First-principles data

| crystal | system | method | remark | molecular adsorption energy (negative if bound) [eV] |
|---|---|---|---|---|
| clean (110) surface of tungsten | 1-hexene adsorbed, 1.13 nm² cell | optB88-vdW//r2SCAN+rVV10 | not checked against measurements | -1.96 |
| pristine TiN(100) | bis(ethylcyclopentadienyl)ruthenium adsorbed on a full inhibitor layer of 1,2,4-triazole (bound by triazole → C2H2N3* + ½ H2; 5.6 per nm²), 1.78 nm² cell | rev-vdW-DF2//r2SCAN+rVV10 | not checked against measurements | -0.94 |
| bare Cu(111) | tetrakis(dimethylamido)hafnium adsorbed on a full inhibitor layer of butyl(dimethylamino)dimethylsilane (bound by SiMe2(nBu)(NMe2) → SiC8H20N* + ½ H2; 1.3 per nm²), 1.48 nm² cell | r2SCAN+rVV10 | not checked against measurements | -0.89 |
| clean (110) surface of molybdenum | tetrakis(dimethylamido)hafnium adsorbed on a full inhibitor layer of trimethoxy(propyl)silane (bound by Si(nPr)(OMe)3 → SiC5H13O2* + CH2O* + ½ H2; 2.0 per nm²), 1.54 nm² cell | r2SCAN+rVV10 | not checked against measurements | -0.79 |
| a-SiO$_2$ slab with 4.1 surface OH per nm² | bis(diethylamino)silane adsorbed, 1.45 nm² cell | optB88-vdW//r2SCAN+rVV10 | not checked against measurements; one patch of a glass that a learned potential made; the reference surface relaxed to a lower form; the slab has a lower form | -1.46 |
| a-Al$_2$O$_3$ slab with 7.2 surface OH per nm² | MoO2Cl2 adsorbed on a full inhibitor layer of butylamine (bound by BuNH2 + OH* → C4H10N* + H2O; 3.6 per nm²), less one molecule per cell,, 1.11 nm² cell | optB88-vdW//r2SCAN+rVV10 | not checked against measurements; one patch of a glass that a learned potential made; the slab has a lower form | -1.24 |
| amorphous Si$_3$N$_4$ surface with 4.3 NH$_2$ nm⁻² and 4.3 NH nm⁻² | bis(ethylcyclopentadienyl)ruthenium adsorbed, 1.16 nm² cell | HSE06-D3(BJ)//r2SCAN+rVV10 | not checked against measurements; crowded by its periodic images; one patch of a glass that a learned potential made; the slab has a lower form | -1.05 |
| amorphous HfO2 with 6.7 OH per nm² | tetrakis(ethylmethylamido)hafnium adsorbed on a full inhibitor layer of trimethoxy(propyl)silane (bound by Si(nPr)(OMe)3 + H* → SiC5H13O2* + CH4O; 2.5 per nm²), less one molecule per cell,, 1.19 nm² cell | optB88-vdW//r2SCAN+rVV10 | not checked against measurements; crowded by its periodic images; one patch of a glass that a learned potential made | -1.33 |